DFT results

1. InGaZnO4 (R3m) with Ge on 25% of the Zn sites (3.1×10²¹ cm⁻³), crystal with Ga and Zn in separate layers, periodic array of neutral dopants, at the undoped r2SCAN lattice, no spin-orbit coupling: r2SCAN meta-GGA (remark: the same calculation in HSE06 missed its lab check) optical effective mass of the electrons 0.744 m_e, unscreened plasma energy 3.37 eV
2. 3C-SiC (F-43m) with Te on 6.25% of the C sites (3.0×10²¹ cm⁻³), periodic array of neutral dopants, at the undoped r2SCAN lattice, no spin-orbit coupling: HSE06 on r2SCAN geometries (remark: this method missed its lab check; the mass is rough, as the band is strongly mixed) optical effective mass of the electrons 0.428 m_e, unscreened plasma energy 4.41 eV
3. R3m InGaZnO$_{4}$ with 25% of the Zn atoms replaced by Y (3.1×10²¹ cm⁻³), crystal with separate Ga and Zn layers, neutral dopants in a periodic supercell, undoped r2SCAN lattice parameters, without SOC: LAK on r2SCAN geometries (remark: the same calculation in HSE06 missed its lab check) optical effective mass of the electrons 0.647 m_e, unscreened plasma energy 2.56 eV
4. 3C-SiC (F-43m) with Te on 3.7% of the Si sites (1.8×10²¹ cm⁻³), periodic array of neutral dopants, at the undoped r2SCAN lattice, site symmetry -43m, no spin-orbit coupling: r2SCAN meta-GGA (remark: the same calculation in HSE06 missed its lab check; another form is close in energy, and other methods may prefer it) optical effective mass of the electrons 0.460 m_e, unscreened plasma energy 3.28 eV
5. Si-substituted InP (F-43m, 3.12% Si occupancy on the In site, 6.1×10²⁰ cm⁻³), without spin-orbit coupling, r2SCAN+rVV10 cell size and shape kept as before doping, periodically spaced neutral dopants: r2SCAN meta-GGA (remark: the same calculation in HSE06 missed its lab check; the sampled k-points may miss some valleys) optical effective mass of the electrons 0.287 m_e, unscreened plasma energy 1.72 eV
6. cubic SiC (3C, F-43m) with 6.25% of the carbon atoms replaced by phosphorus (3.0×10²¹ cm⁻³), periodic charge-neutral doping, pristine r2SCAN lattice constants, SOC not included: TASK on r2SCAN geometries (remark: the same calculation in HSE06 missed its lab check) optical effective mass of the electrons 0.383 m_e, unscreened plasma energy 3.30 eV
7. R3m InGaZnO$_{4}$ with 25% of the In atoms replaced by Sn (3.1×10²¹ cm⁻³), crystal with separate Ga and Zn layers, neutral dopants in a periodic supercell, undoped r2SCAN lattice parameters, without SOC: TASK on r2SCAN geometries (remark: the same calculation in HSE06 missed its lab check) optical effective mass of the electrons 0.655 m_e, unscreened plasma energy 2.54 eV
8. cubic SiC (3C, F-43m) with 3.12% of the carbon atoms replaced by tellurium (1.5×10²¹ cm⁻³), periodic charge-neutral doping, pristine r2SCAN lattice constants, SOC not included: HSE06 on r2SCAN geometries (remark: this method missed its lab check; the mass is rough, as the band is strongly mixed) optical effective mass of the electrons 0.386 m_e, unscreened plasma energy 3.29 eV
9. Si-substituted InAs (F-43m, 3.7% Si occupancy on the In site, 6.6×10²⁰ cm⁻³), without spin-orbit coupling, r2SCAN+rVV10 cell size and shape kept as before doping, periodically spaced neutral dopants: LAK on r2SCAN geometries (remark: the same calculation in HSE06 missed its lab check; the band is ill-defined at some k-points; the sampled k-points may miss some valleys) optical effective mass of the electrons 0.282 m_e, unscreened plasma energy 1.79 eV
10. ZnO (P63mc) with Si on 6.25% of the Zn sites (2.6×10²¹ cm⁻³), periodic array of neutral dopants, at the undoped r2SCAN lattice, no spin-orbit coupling: TASK on r2SCAN geometries (remark: the same calculation in HSE06 missed its lab check) optical effective mass of the electrons 0.698 m_e, unscreened plasma energy 3.23 eV
11. ZnO (P63mc) with La on 6.25% of the Zn sites (2.6×10²¹ cm⁻³), periodic array of neutral dopants, at the undoped r2SCAN lattice, no spin-orbit coupling: LAK on r2SCAN geometries (remark: the same calculation in HSE06 missed its lab check) optical effective mass of the electrons 0.586 m_e, unscreened plasma energy 2.50 eV
12. As-doped SnO$_{2}$ (P42/mnm, 4.17% of Sn sites substituted, 1.1×10²¹ cm⁻³), periodic charge-neutral doping, pristine r2SCAN lattice constants, SOC not included: LAK on r2SCAN geometries (remark: the same calculation in HSE06 missed its lab check; the mass is rough, as the band is strongly mixed) optical effective mass of the electrons 0.437 m_e, unscreened plasma energy 1.90 eV